At the transition-state theory on r2SCAN+rVV10 level, the reaction Si-H + NH3 → Si-NH2 + H2 of one molecule with one Si-H bond in hydrogenated amorphous silicon carbonitride (a-SiCN:H, 39 at.% H, Si₃₆N₂₂C₂₈H₅₄ cell) (at one 1.5 Å bond picked for a low transition state, with the attacked Si bonded to 2 H, 1 N and 1 C, and the leaving H to 1 Si) (remark: not checked against measurements; the glass is a bond-switching model; the highest of 2 saddles; no tunnelling or back reaction) shows a log10 of the prefactor in s⁻¹ (including the zero-point term, 900 °C) of 10.3.